First-principles data

- (111) superlattice composed of the perovskites SrTiO3 and SrHfO3, 2 and 2 cation planes in turn, stress-free, space group Pc: r2SCAN+rVV10 (remark: not checked against measurements) computed band gap 3.04 eV
- polar orthorhombic (Pca21) Hf0.5Zr0.5O2 with Al on 3.12% of the cation sites and F on 1.56% of the anion sites, stress-free, one quasi-random Zr16Hf15AlO63F cell, uniform polarization reversal with the polar and spacer layers swapping roles: HSE06 on r2SCAN+rVV10 geometries (remark: another path to the same state is lower) computed band gap (at the transition state) 6.23 eV
- Pbca HfO2 doped with 6.25% Si on the cation sublattice plus 1.56% uncompensated vacancies on the O sublattice, stress-free, one quasi-random Hf30Si2O63 cell: DFT (LDA) (remark: not checked against measurements) computed band gap (counting any defect levels) 2.05 eV
- monoclinic (P21/c) Hf0.5Zr0.5O2 with La on 6.25% of the cation sites and compensating vacancies on 1.56% of the O sites, clamped to the polar phase's (111) plane at -3% biaxial strain, in its own lowest orientation, one quasi-random Hf15Zr15La2O63 cell: HSE06 on r2SCAN+rVV10 geometries (remark: not checked against measurements) computed band gap (counting any defect levels) 5.16 eV
- ZrO2 (monoclinic, P21/c), clamped to the polar phase's (001) plane at +1% biaxial strain, in its own lowest orientation: HSE06 on r2SCAN+rVV10 geometries (remark: not checked against measurements) computed band gap 5.26 eV
- wurtzite Al0.67Sc0.33N with Ca on 8.33% of the cation sites and Si on 8.33% of the cation sites, stress-free, one quasi-random Al24Sc16Si4Ca4N48 cell: r2SCAN+rVV10 (remark: the same calculation in HSE06 missed its lab check) computed band gap (counting any defect levels) 2.54 eV
- zb-Al0.67Sc0.33N:Y with Y on 4.17% of cation sites, stress-free, one quasi-random Al30Sc16Y2N48 cell: DFT-PBEsol (remark: the same calculation in HSE06 missed its lab check) computed band gap (counting any defect levels) 2.60 eV
- vacancy-compensated Ca-doped Pca2₁ Hf0.5Zr0.5O2, Ca on 3.12% of cation sites and vacancies on 1.56% of O sites, (001) film at -1% biaxial strain, one quasi-random Zr16Hf15CaO63 cell, uniform polarization reversal with the polar and spacer layers swapping roles: HSE06 on r2SCAN+rVV10 geometries computed band gap (at the transition state) 5.44 eV
- HfO2 (polar orthorhombic, No. 29) doped with La and W on 12.5% and 6.25% of the cation sites respectively, stress-free, one quasi-random Hf26La4W2O64 cell, uniform polarization reversal with the polar and spacer layers swapping roles: HSE06 on r2SCAN+rVV10 geometries (remark: another path to the same state is lower) computed band gap (at the transition state) 4.04 eV
- Y-substituted rutile TiO2 (8-f.u. supercell, 2 Y_Ti, 1 oxygen vacancy), lowest arrangement found, (110) film at +2% biaxial strain, space group Imm2: HSE06 on r2SCAN+rVV10 geometries (remark: not checked against measurements; for one orientation of the dopants) computed band gap 3.99 eV
- P42/nmc HfO2 containing 6.25 cation% Y, 3.12 cation% Ti and compensating vacancies on 1.56% of O sites, stress-free, one quasi-random Hf29Y2TiO63 cell: DFT-r2SCAN (remark: not checked against measurements) computed band gap (counting any defect levels) 4.09 eV
- polar orthorhombic (Pca21) ZrO2 with Ba on 3.12% of the cation sites and compensating vacancies on 1.56% of the O sites, (001) film at +2% biaxial strain, one quasi-random Zr31BaO63 cell: r2SCAN+rVV10 (remark: not checked against measurements) computed band gap (counting any defect levels) 4.06 eV
- 180° domain boundary on (11-20) in wurtzite BeO, the armchair inversion boundary: HSE06 on r2SCAN+rVV10 geometries (remark: not checked against measurements; small changes of the gap are unreliable) computed band gap (of a single domain, on the supercell's k-mesh) 9.65 eV, computed band gap (with the walls, on the supercell's k-mesh) 9.55 eV, valence band edge relative to a single domain's 0.08 eV, conduction band edge relative to a single domain's -0.02 eV
- tetragonal P42/nmc Hf0.5Zr0.5O2, clamped to the polar phase's (011) plane at +1% biaxial strain, in its own lowest orientation, one quasi-random Hf16Zr16O64 cell: HSE06 on r2SCAN+rVV10 geometries (remark: not checked against measurements) computed band gap 5.97 eV
- AlN held in the flat h-BN-type structure with 33.3% cation substitution by scandium arranged as complete [0001] columns, stress-free, Al32Sc16N48 cell: HSE06 on r2SCAN+rVV10 geometries (remark: this method missed its lab check) computed band gap (counting any defect levels) 2.57 eV
- Y,Ti-codoped m-Hf0.5Zr0.5O2 (P21/c), 6.25% Y and 3.12% Ti per cation site, compensating V_O on 1.56% of O sites, stress-free, one quasi-random Zr15Hf14Y2TiO63 cell: DFT (LDA) (remark: not checked against measurements) computed band gap (counting any defect levels) 2.72 eV
- Cd-doped m-ZrO2 (P21/c), 3.12 cat% Cd, with 1.56% compensating O vacancies, stress-free, one quasi-random Zr31CdO63 cell: HSE06 on r2SCAN+rVV10 geometries (remark: not checked against measurements) computed band gap (counting any defect levels) 5.02 eV
- zb-AlN:Gd with Gd on 4.17% of cation sites, stress-free, one quasi-random Al46Gd2N48 cell: HSE06 on r2SCAN+rVV10 geometries (remark: this method missed its lab check; 4f levels left out) computed band gap (counting any defect levels) 4.29 eV
- antipolar Pbca-Hf0.5Zr0.5O2 with 12.5% of the host cations replaced by erbium and 3.12% of the oxygen sites left vacant to compensate, stress-free, one quasi-random Hf14Zr14Er4O62 cell: HSE06 on r2SCAN+rVV10 geometries (remark: not checked against measurements; 4f levels left out) computed band gap (counting any defect levels) 5.33 eV
- antipolar orthorhombic ZrO2 (space group Pbca) in which lanthanum and yttrium substitute for 3.12% and 3.12% of the cations, respectively, and 1.56% of the oxygen sites are left empty to compensate, stress-free, one quasi-random Zr30LaYO63 cell: DFT (LDA) (remark: not checked against measurements) computed band gap (counting any defect levels) 3.51 eV
- antipolar Pbca-Hf0.5Zr0.5O2 with 18.8% of the host cations replaced by scandium and 4.69% of the oxygen sites left vacant to compensate, stress-free, one quasi-random Hf13Zr13Sc6O61 cell: DFT-r2SCAN (remark: not checked against measurements) computed band gap (counting any defect levels) 4.34 eV
- polar o-HfO2 with 6.25% of the cations replaced by Si, clamped to the polar phase's (001) plane at -2% biaxial strain, in its own lowest orientation, one quasi-random Hf30Si2O64 cell: DFT-r2SCAN (remark: not checked against measurements) computed band gap (counting any defect levels) 4.84 eV
- monoclinic (P21/c) ZrO2 with Al on 6.25% of the cation sites, Ge on 3.12% of the cation sites and compensating vacancies on 1.56% of the O sites, stress-free, one quasi-random Zr29Al2GeO63 cell: DFT-HSE06 (remark: not checked against measurements) computed band gap (counting any defect levels) 5.19 eV
- 180° domain boundary on (31-40) in wurtzite AlN, an IDB* with a kink every 3½ cells, whose step moves those kinks, at -1% biaxial strain across the polar axis: r2SCAN+rVV10 (remark: not checked against measurements; small changes of the gap are unreliable) computed band gap (of a single domain, on the supercell's k-mesh) 5.11 eV, computed band gap (with the walls, on the supercell's k-mesh) 4.98 eV, valence band edge relative to a single domain's 0.11 eV, conduction band edge relative to a single domain's -0.03 eV